Simulation summary

Task: estimate the DFT (r2SCAN) result for Ga on P's site in zinc-blende InP [F-43m] (charge +4, atom: P with 4 In at 2.55 to 2.72 Å and 1 Ga at 2.70 Å, 2.7 Å from the defect).
Answer: ground-state partial charge on phosphorus from Bader analysis -0.90 e and Bader charge difference Δq of P (defective minus pristine crystal) -0.06 e